First-principles data

- Ni2SrGe2 (I4/mmm), (101) face, thickness t = 7.6 Å: DFT-HSE06 theoretical electronic band gap 0.00 eV; vs experiment: bulk Ni2SrGe2 (ThCr2Si2 type, I4/mmm): band gap 0 eV (a metal, no gap)
- CoLaAs2 (C2/m), Fe(Co) center, 1/8 substitution: PBEsol+DMFT maximum long-time d-shell magnetic moment in the paramagnetic phase 1.425 μB, largest instantaneous d-shell magnetic moment 2.193 μB
- high-pressure orthorhombic FeP4, (010) face, thickness t = 10.1 Å: DFT-r2SCAN VBM depth below vacuum 4.62 eV
- SnTiS4 (P3m1), neutral V(Ti) center (site 2 of 2), relative to the pure elements, supercell of 36 atoms: r²SCAN+D3(BJ) formation enthalpy 5.54 eV
- Pt3Co2 (I4/mmm): DFT-r2SCAN (remark: doubtful: it includes the strain energy of another functional's geometry) ΔE_f -0.15 eV atom⁻¹
- wolframite-type WMgO4 (P2/c), Co(W) center, x_Co = 12.5%: LDA+U theoretical electronic gap between occupied and empty levels 0.352 eV
- In3AgLa2 (P3m1), (11-20) face, thickness t = 7.3 Å: DFT-HSE06 (remark: doubtful: it includes the strain energy of another functional's geometry) γ_surf 1.00 J/m^2
- Ga2S2Te (I4_1md): GLLB-SC theoretical electronic band gap 3.56 eV